lanthanum oxide LaO2 (Fm-3m) by r2SCAN (remark: doubtful: the cell is unstable against strain in DFT) -> elastic stiffness coefficient c11 112.5 GPa, elastic stiffness coefficient c12 126.5 GPa, elastic stiffness coefficient c44 50.56 GPa